compound & space group & theory & result \\
\hline
Cs$_2$Au$_4$AsP & #38 & MACE-MPA-0+D3(BJ) (machine-learned potential) & Hill shear modulus 8.70 GPa; Hill Young's modulus E$_H$ 23.24 GPa; highest phonon frequency at q = 0 for the cell used in the calculation 344.3 cm^-1; formation energy referenced to the Cmcm phases of CsAu$_2$P and CsAu$_2$As 1.542 meV per atom; isotropic Poisson ratio (VRH) 0.336; speed of sound (longitudinal, polycrystalline) 2.176 km s⁻¹ \\
Zn$_4$Ga & #12 & PET-OMAD-S (machine-learned potential) & Hill shear modulus 12.60 GPa; Hill Young's modulus E$_H$ 35.82 GPa; isotropic Poisson ratio (VRH) 0.421; speed of sound (longitudinal, polycrystalline) 3.539 km s⁻¹; polycrystalline transverse sound velocity 1.305 km s⁻¹; θ$_D$ from elastic constants 179.4 K \\
Sr$_2$Pd$_2$In$_3$ & #12 & PET-MAD-S 1.6 (machine-learned potential) & Hill shear modulus 26.44 GPa; Hill Young's modulus E$_H$ 68.26 GPa; isotropic Poisson ratio (VRH) 0.291; speed of sound (longitudinal, polycrystalline) 3.589 km s⁻¹; polycrystalline transverse sound velocity 1.949 km s⁻¹; θ$_D$ from elastic constants 221.5 K \\
CaPd$_3$Al$_2$ & #191 & SevenNet-0 (machine-learned potential) & Hill shear modulus 37.70 GPa; Hill Young's modulus E$_H$ 101.0 GPa; elastic stiffness coefficient c$_{11}$ 142.8 GPa; elastic stiffness coefficient c$_{12}$ 72.71 GPa; elastic stiffness coefficient c$_{13}$ 83.85 GPa; elastic stiffness coefficient c$_{33}$ 184.3 GPa \\
Ca$_2$MoO$_5$ & #5 & DFT (PBEsol) & Hill shear modulus 30.35 GPa; Hill Young's modulus E$_H$ 80.78 GPa; isotropic Poisson ratio (VRH) 0.331; speed of sound (longitudinal, polycrystalline) 5.779 km s⁻¹; polycrystalline transverse sound velocity 2.906 km s⁻¹ \\
CdHgZn$_2$Se$_4$ & #6 & DFT (PBEsol) & Hill shear modulus 20.39 GPa; Hill Young's modulus E$_H$ 54.67 GPa; highest phonon frequency at q = 0 for the cell used in the calculation 215.8 cm^-1; formation energy referenced to the Pmn21 phases of HgZnSe$_2$ and CdZnSe$_2$ 0.850 meV per atom; isotropic Poisson ratio (VRH) 0.341; speed of sound (longitudinal, polycrystalline) 3.678 km s⁻¹ \\
NbCoAl & Pnma & MACE-MPA-0 (machine-learned potential) & Hill shear modulus 40.45 GPa; Hill Young's modulus E$_H$ 112.8 GPa; isotropic Poisson ratio (VRH) 0.394; speed of sound (longitudinal, polycrystalline) 5.802 km s⁻¹; polycrystalline transverse sound velocity 2.429 km s⁻¹; θ$_D$ from elastic constants 335.9 K \\
Cd2Hg4Se5S & P1 & MACE-MPA-0+D3(BJ) (machine-learned potential) & Hill shear modulus 10.62 GPa; Hill Young's modulus E$_H$ 29.56 GPa; highest phonon frequency at q = 0 for the cell used in the calculation 242.8 cm^-1; formation energy referenced to the Cc phases of CdHg$_2$Se$_3$ and CdHg$_2$S$_3$ 2.604 meV per atom; isotropic Poisson ratio (VRH) 0.391; speed of sound (longitudinal, polycrystalline) 2.920 km s⁻¹ \\
ordered GaSe$_{0.5}$S$_{0.5}$ & #8 & PET-MAD-S 1.6+D3(BJ) (machine-learned potential) & Hill shear modulus 20.31 GPa; Hill Young's modulus E$_H$ 50.92 GPa; formation energy referenced to the R3m phases of GaSe and GaS 5.777 meV per atom; isotropic Poisson ratio (VRH) 0.254 \\
Mg2SeBr2 & C2/m & r2SCAN+D3(BJ) & Hill shear modulus 16.96 GPa; Hill Young's modulus E$_H$ 42.48 GPa; isotropic Poisson ratio (VRH) 0.253 \\
Fr$_3$KCl$_4$ & #65 & DFT (PBEsol) & Hill shear modulus 6.67 GPa; Hill Young's modulus E$_H$ 17.41 GPa; highest phonon frequency at q = 0 for the cell used in the calculation 149.9 cm^-1; isotropic Poisson ratio (VRH) 0.305; speed of sound (longitudinal, polycrystalline) 2.332 km s⁻¹; polycrystalline transverse sound velocity 1.236 km s⁻¹ \\
Rh$_4$Zn$_3$Sb & #139 & PET-OMAD-S (machine-learned potential) & Hill shear modulus 73.89 GPa; Hill Young's modulus E$_H$ 195.2 GPa; elastic stiffness coefficient c$_{11}$ 299.1 GPa; elastic stiffness coefficient c$_{12}$ 100.6 GPa; elastic stiffness coefficient c$_{13}$ 145.2 GPa; elastic stiffness coefficient c$_{33}$ 256.9 GPa \\